Calculated properties

PbMg2S3 in P3m1 was studied in r2SCAN, where its V/N equals 26.2 A^3/atom.
Cr3Fe in Cmcm was studied in PBEsol, where its N(E) within ~0.2 eV of E_F equals 1.151 states/eV per atom, its spin polarization near the Fermi level equals 50.87 % and its largest atomic spin magnetic moment equals 1.039 μB.